{"compound": "bixbyite yttrium sesquioxide", "system": "aluminum dopant on an yttrium site (Al_Y), lattice site of multiplicity 8 and Wyckoff letter a, bonded to 6 O, bond lengths averaging 2.28 Å", "method": "r²SCAN with HSE06 band edges + a polaron self-interaction correction", "remark": "the host's gap may be too narrow; the carriers probably lie mostly on the host's atoms", "transition level above valence band (+1/0) [eV]": 1.07, "transition level below conduction band (+1/0) [eV]": 4.58}
{"compound": "β-MoSi2", "space_group": "P6222", "system": "Cl on Si's site", "method": "r²SCAN with HSE06 band edges", "remark": "an unsure finite-size correction; a charge may not be stable; a less sure level; this method missed its lab check", "transition level above valence band (-1/-3) [eV]": 0.37, "transition level below conduction band (-1/-3) [eV]": 0.16}
{"compound": "α-trisilicon tetranitride", "space_group": "P31c, No. 159", "system": "cadmium dopant on a silicon site (Cd_Si), Wyckoff position 6c, coordinated by 4 N at an average distance of 1.73 Å", "method": "r²SCAN with HSE06 band edges + a polaron self-interaction correction", "remark": "a charge may not be stable; the host's gap may be too narrow", "transition level above valence band (-1/-2) [eV]": 1.85, "transition level below conduction band (-1/-2) [eV]": 4.28}
{"compound": "hexagonal La2O3", "space_group": "P-3m1", "system": "Ge on La's site, in its lowest form at each charge", "method": "r2SCAN meta-GGA", "remark": "not checked against measurements", "transition level above valence band (+1/-1) [eV]": 2.66, "pressure coefficient of the transition level's height above the valence band (+1/-1) [meV/GPa]": 13, "pressure coefficient of the transition level's depth below the conduction band (+1/-1) [meV/GPa]": -11}
{"compound": "monoclinic hafnium(IV) oxide", "space_group": "P2₁/c, No. 14", "system": "gold at an interstitial site (Auᵢ), spin-polarized, total moment 1 μB at charge state +2 and 0 μB at charge state +1", "method": "DD-r²SCAN", "remark": "one charge is never the lowest (negative U)", "transition level above valence band (+2/+1) [eV]": 2.59, "transition level below conduction band (+2/+1) [eV]": 3.99}
{"compound": "wurtzite AlN", "space_group": "P63mc", "system": "P on Al's site", "method": "r²SCAN with HSE06 band edges", "remark": "the host's gap may be too narrow", "transition level above valence band (+2/0) [eV]": 4.06, "transition level below conduction band (+2/0) [eV]": 1.54, "transition level above valence band (0/-2) [eV]": 4.77, "transition level below conduction band (0/-2) [eV]": 0.82}
{"compound": "zinc-blende carborundum", "system": "lead dopant on a carbon site (Pb_C)", "method": "DD-RSH-CAM", "remark": "spin-orbit coupling matters here, and is left out", "transition level above valence band (+3/+2) [eV]": 0.52, "transition level below conduction band (+3/+2) [eV]": 1.93, "transition level above valence band (+2/+1) [eV]": 0.84, "transition level below conduction band (+2/+1) [eV]": 1.60, "transition level above valence band (+1/0) [eV]": 1.28, "transition level below conduction band (+1/0) [eV]": 1.17}
{"compound": "InGaZnO₄ (indium gallium zinc oxide)", "space_group": "P2/m, No. 10", "system": "nitrogen–tungsten complex (N_O–W_In), cation-ordered cell, minimum-energy defect configuration for every charge state", "method": "r2SCAN meta-GGA", "remark": "not checked against measurements", "transition level above valence band (+2/+1) [eV]": 1.65, "pressure coefficient of the transition level's height above the valence band (+2/+1) [meV/GPa]": -24, "pressure coefficient of the transition level's depth below the conduction band (+2/+1) [meV/GPa]": 43}
{"compound": "monoclinic zirconium(IV) oxide", "system": "silicon dopant on an oxygen site (Si_O), substitutional on Wyckoff letter e (multiplicity 4), CN(Zr) = 3, CN(O) = 1, overall mean neighbour distance 2.21 Å", "method": "r²SCAN with HSE06 band edges", "remark": "the host's gap may be too narrow", "transition level above valence band (+2/0) [eV]": 4.18, "transition level below conduction band (+2/0) [eV]": 1.03}
{"compound": "zinc-blende AlP", "space_group": "F-43m", "system": "H on P's site", "method": "HSE06 hybrid DFT", "remark": "a charge may not be stable", "transition level above valence band (0/-1) [eV]": 2.21, "transition level below conduction band (0/-1) [eV]": 0.08}
{"compound": "N on O's site in amorphous In-Ga-Zn oxide (In:Ga:Zn = 10:1:1)", "system": "at an O site originally bonded to In at 2.15 Å, In at 2.15 Å, In at 2.21 Å, In at 2.21 Å", "method": "r2SCAN meta-GGA", "remark": "a learned potential made the glass; not checked against measurements, and a related check on crystals missed; one site in one model", "transition level above valence band (+1/-1) [eV]": 0.19}
{"compound": "diamond cubic elemental silicon", "space_group": "Fd3̄m, No. 227", "system": "chlorine at an interstitial site (Clᵢ)", "method": "HSE06 + a hydrogenic model with r²SCAN's band mass", "remark": "a lower state may be missing; this method missed its lab check", "transition level above valence band (+1/0) [eV]": 1.11, "transition level below conduction band (+1/0) [eV]": 0.03}
{"compound": "orthorhombic tritantalum pentanitride", "system": "tungsten dopant on a tantalum site (W_Ta), 8f Wyckoff site, 6 N neighbours, mean distance 2.09 Å", "method": "r²SCAN with HSE06 band edges", "remark": "spin-orbit coupling matters here, and is left out; less sure for a partly filled d or f shell", "transition level above valence band (+1/0) [eV]": 2.12, "transition level below conduction band (+1/0) [eV]": 0.15}
{"compound": "wurtzite indium mononitride", "system": "hydrogen dopant on a nitrogen site (H_N)", "method": "r²SCAN with HSE06 band edges + a hydrogenic model with r²SCAN's band mass", "remark": "an unsure finite-size correction; this method missed its lab check", "transition level above valence band (+2/+1) [eV]": 0.66, "transition level below conduction band (+2/+1) [eV]": 0.02, "transition level above valence band (+1/0) [eV]": 0.67, "transition level below conduction band (+1/0) [eV]": 0.01}
{"compound": "tungstenite (tungsten(IV) sulfide)", "space_group": "P6₃/mmc, No. 194", "system": "indium dopant on a tungsten site (In_W)", "method": "r²SCAN+rVV10 with HSE06 band edges", "remark": "this method missed its lab check", "transition level above valence band (0/-1) [eV]": 0.45, "transition level below conduction band (0/-1) [eV]": 1.13, "transition level above valence band (-1/-2) [eV]": 1.12, "transition level below conduction band (-1/-2) [eV]": 0.46}
{"compound": "substitutional N at the O site in a-InGaZnO with In:Ga:Zn = 3:1:1", "system": "at the oxygen site bound to zinc at 1.91 and 1.94 Å and to indium at 2.10 Å before defect formation", "method": "r2SCAN meta-GGA", "remark": "a learned potential made the glass; not checked against measurements, and a related check on crystals missed; one site in one model; may include the glass's own relaxation; includes a lasting rearrangement of the glass; in a larger cell the conduction band may take its electrons", "transition level above valence band (+1/-1) [eV]": 0.79}